First-principles data

Pt₃Sb(103) surface in I4/mmm, No. 139
functional: r2SCAN
work function: 4.63 eV

chalcopyrite silver indium selenide in I-42d, No. 122
functional: DD-r²SCANH with spin-orbit coupling
calculated band gap: 0.99 eV
expt.: band gap = 1.18 eV